Computed values

HSE06-D3(BJ)//r2SCAN+rVV10 gives the reaction O-H* + AlH3(NEtMe2) → O-AlH2(NEtMe2)* + H2 (first ligand exchange) on α-cristobalite SiO2(101) with a single-silanol density of 4.9 nm⁻² (cell area 1.63 nm²) a lowest unoccupied level of the slab (after the step, with any gaseous product gone, relative to vacuum) of -0.68 eV.

HSE06-D3(BJ)//r2SCAN+rVV10 gives the reaction Si-H* + BEt3 → Si-BEt2* + C2H6 (ligand exchange on a hydrogen-ended surface) on H/Si(100)-(2×1) with one H at each end of every dimer (cell area 1.18 nm²) (remark: its k-points omit Γ, so the gap may be too wide) a lowest unoccupied level of the slab (after the step, with any gaseous product gone, relative to vacuum) of -3.09 eV.